CaCdAsBr in P-6m2 / DFT (PBE) (remark: without LO-TO splitting) / highest optical phonon frequency at Γ: 211 cm⁻¹
cesium cobalt bromide (Cs3CoBr5) in I4/mcm / r2SCAN meta-GGA / hole effective mass (harmonic mean over directions): 5.717 m0 / maximum local spin moment: 2.539 Bohr magnetons
Ga2AlAs3 in Imm2, -0.8% biaxial strain in the (001) plane / DFT (PBEsol) / average volume per atom: 22.8 Å³ per atom
rock salt CsBr / PET-MAD-S 1.6 (machine-learned potential) / ΔEf: -2.13 eV per atom; vs expt.: CsBr (Pm-3m): formation enthalpy -395 kJ/mol, or -2.05 eV/atom (298 K)
strontium iron oxide (Sr4Fe9O17) in C2 / PBE+U / magnetic moment: 0.20 μB/atom
K4ZnPAs in R3m / DFT (PBE) (remark: doubtful) / average high-frequency dielectric constant: 4.887
MgAu2SiS4, 2D form / HSE06@PBE / electron affinity: 3.11 eV
rock-salt LaTe in Fm-3m / DFT (PBE) / C44: 8.71 GPa / νH: 0.324